Computed values

- Ru at the Σ3 (112)[1-10] symmetric tilt grain boundary in fcc Cu, one solute atom per 0.63 nm²: r2SCAN (remark: this method missed its lab check) solute binding energy at the most stable site relative to a substitutional site in bulk Cu, negative if bound -0.08 eV